DFT results

formula; system; functional; remark; result
As-vacancy defect near the Al2O3–In0.5Ga0.5As(001) (cation-terminated) interface; 4.9 Å into In0.5Ga0.5As from interface 1 (cation-terminated top (001) face of In0.5Ga0.5As, in contact with Al2O3); DFT-r2SCAN; "one site in one model; one charge is only metastable; the defect moves or rebonds away from this site; the same calculation in HSE06 missed its lab check"; transition level above valence band of In0.5Ga0.5As (-1/-3) 0.89 eV
a Ga vacancy near the interface of pseudomorphic In0.5Ga0.5As on InP(001); 8.1 Å into the In0.5Ga0.5As from interface 1, at a site bonded to 4 As; DFT-HSE06; "one site in one model; one charge is only metastable; this method missed its lab check"; "transition level above valence band of In0.5Ga0.5As (-2/-3) 0.53 eV; transition level below conduction band of In0.5Ga0.5As (-2/-3) -0.02 eV; transition level above valence band of InP (-2/-3) 1.00 eV; transition level below conduction band of InP (-2/-3) 0.32 eV"